DFT results

* orthorhombic Cs2KGaSb2 (No. 72): r²SCAN+rVV10 principal component of the electric field gradient at the cesium site -8.39 ×10²¹ V/m², quadrupole asymmetry parameter for cesium 0.41, Cs NQCC (absolute value) 0.696 MHz, position of the highest-frequency peak in the cesium NQR spectrum 0.146 MHz, principal component of the electric field gradient at the potassium site 2.63 ×10²¹ V/m², quadrupole asymmetry parameter for potassium 0.88
* MgNiIn (Fddd): DFT (r2SCAN) principal component of the electric field gradient at the magnesium site -2.52 ×10²¹ V/m², quadrupole asymmetry parameter for magnesium 0.40, Mg NQCC (absolute value) 12.1 MHz, position of the highest-frequency peak in the magnesium NQR spectrum 3.53 MHz, principal component of the electric field gradient at the nickel site -3.22 ×10²¹ V/m², quadrupole asymmetry parameter for nickel 0.09